First-principles data

Cu5NiAl6 (Cmmm) was studied in DFT-r2SCAN, where its density equals 5.890 g/cm³, its mean distance to the nearest neighbour equals 2.523 Å, its lattice constant a equals 4.123 Å, its lattice constant b equals 12.38 Å, its lattice constant c equals 5.948 Å and its mean distance from the Cu site to its 8 nearest neighbours equals 2.548 Å.
Within DFT-r2SCAN, Zr3ZnN2 (P63/mmc) is found to have a density of 6.837 g/cm³, a mean distance to the nearest neighbour of 2.367 Å, a lattice constant a of 3.293 Å, a lattice constant c of 18.99 Å and a mean distance from the Zr site to its first shell of neighbours of 2.285 Å.
Within DFT-r2SCAN, Ti2PbN (R-3m, No. 166) is found to have a density of 8.585 g/cm³, a mean distance to the nearest neighbour of 2.342 Å, a lattice constant a of 3.225 Å, a lattice constant c of 20.41 Å and a mean distance from the Pb site to its 12 nearest neighbours of 3.140 Å.
Within DFT-PBEsol, CoRuAg16 (C2/m, No. 12) (remark: doubtful) is found to have a density of 10.75 g/cm³, a mean distance to the nearest neighbour of 2.792 Å, a lattice constant a of 9.400 Å, a lattice constant b of 8.495 Å, a lattice constant c of 8.080 Å and a β of the conventional cell of 115.5 °.